DFT results

## Ti3Zn2 [I4/mmm]
r²SCAN results
states at the Fermi level: 0.77 per eV per atom

## Ga₃CuTa₂ [P6₃/mmc]
r²SCAN results
bulk modulus: 182 GPa

## Zn₃PdSc [Pm3̄m]
r²SCAN results
mean Bader charge (Sc): 1.55 e
mean Bader charge (Pd): -1.05 e
mean Bader charge (Zn): -0.17 e

## Cr₈FeCu₃Se₁₆ [P4̄m2]
r²SCAN results
states at the Fermi level per eV per atom of its element (Cu 3d): 0.30
states at the Fermi level per eV per atom of its element (Fe 3d): 0.29
states at the Fermi level per eV per atom of its element (Cr 3d): 0.13
states at the Fermi level per eV per atom of its element (Se 4p): 0.25

## Al₉Ni₂La [I4₁/amd]
r²SCAN results
field gradient Vzz (La): -2.73 ×10²¹ V/m²
field gradient's asymmetry (La): 0.00
quadrupole coupling size (La): 13.6 MHz
highest NQR line (La): 2.91 MHz
field gradient Vzz (Ni): -0.68 ×10²¹ V/m²
field gradient's asymmetry (Ni): 0.31

## RuYLa₂Sr [P4/mmm]
r²SCAN results
quadrupole coupling size (La): 12.2 MHz
highest NQR line (La): 2.57 MHz
field gradient Vzz (Y): -12.0 ×10²¹ V/m²
field gradient's asymmetry (Y): 0.00
field gradient Vzz (Ru): -3.97 ×10²¹ V/m²
field gradient's asymmetry (Ru): 0.00

## Cu₃ZrSi₂ [C2/m]
r²SCAN results
electrons per atom (filled shells, Zr 4d): 3.3
band centre from the Fermi level (filled shells, Zr 4d): -2.56 eV
electrons per atom (filled shells, Cu 3d): 9.7
band centre from the Fermi level (filled shells, Cu 3d): -3.87 eV
electrons per atom (filled shells, Si 3p): 3.3
band centre from the Fermi level (filled shells, Si 3p): -4.04 eV

## Pd4Ag3Sn [I4/mmm]
r²SCAN results
volume: 16.4 Å³/atom

## Ti5Pd5Cu2 [C2/m]
r²SCAN results
reflectance (450 nm): 51 %
reflectance (550 nm): 52 %
reflectance (633 nm): 54 %
reflectance (650 nm): 54 %

## K₃H₅P₄O₁₄ [C2/c]
r²SCAN results
shear modulus: 15.0 GPa
Young's modulus: 37.2 GPa
Poisson ratio: 0.24
density: 2.39 g/cm³
hydrostatic bulk modulus: 23.6 GPa
universal anisotropy index: 1.4

## ordered Rb₃AuBr₁.₅Cl₀.₅ [C2/m]
r2SCAN+rVV10 results
computed least direct gap with spin-orbit coupling: 3.55 eV

## AlZnCsAs₂ [Cmme]
HSE06 results
computed band gap: 1.51 eV

## Cr₂TlK₃O₈ [P3̄m1]
r²SCAN results
mean Bader charge (K): 0.89 e
mean Bader charge (Tl): 0.84 e
mean Bader charge (Cr): 2.16 e
mean Bader charge (O): -0.98 e

## TiSc₂NiO₆ [R3]
r2SCAN+U results
elastic constant (C15): 1.7 GPa

## La₈AsTe₄S₃ [R3̄m]
r2SCAN+rVV10 results
width of hyperbolic range: 0.19 eV
mean interband ε2 from 800 to 2500 nm: 26

## Al₄Mn₅Ti [P4/mmm]
r²SCAN results
computed band gap: 0.00 eV

## HfP (hafnium phosphide) [R3m]
r²SCAN results
states at Fermi level with spin-orbit coupling: 0.16 per eV per atom
cohesive energy with spin-orbit coupling: 6.09 eV/atom

## Ni₃Ti₄Sc₂N₃ [C2/c]
r²SCAN results
electrons per atom (filled shells, N 2p): 4.1
band centre from the Fermi level (filled shells, N 2p): -5.07 eV

## Ba₂GeO₂Te₂ [P2₁/m]
r2SCAN+SOC results
r2SCAN gap with the coupling: 1.10 eV

## Zn₃Mg₂La [P6/mmm]
r²SCAN results
unscreened plasma energy of free electrons: 4.31 eV
least unscreened plasma energy over polarisations: 4.07 eV
lowest plasmon: 11.34 eV
plasmonic quality −ε1/ε2 at 633 nm: 0.44
sunlight absorbed by an opaque piece: 35 %
daylight through a 10 nm film: 19 %

## Pb₂O(CO₃) (dilead oxycarbonate) [P2₁2₁2₁]
r²SCAN results
bulk modulus: 22 GPa

## AlRu₅Sc₂Si₂ [P4/mbm]
r²SCAN results
plasma frequency: 3.42 eV
rms Fermi velocity: 3.34 ×10⁵ m/s
resistivity times mean free path: 15.7 ×10⁻¹⁶ Ω m²
lowest plasma frequency: 2.53 eV
highest plasma frequency: 4.73 eV
resistivity times mean free path along best axis: 8.92 ×10⁻¹⁶ Ω m²

## Pt₆Sc₅Y [Cmmm]
r²SCAN results
interband ε2 (3 eV): 3.1
interband ε2 (5 eV): 18

## HgCu₂GeSe₃S [Cm]
r²SCAN results
bulk modulus: 66 GPa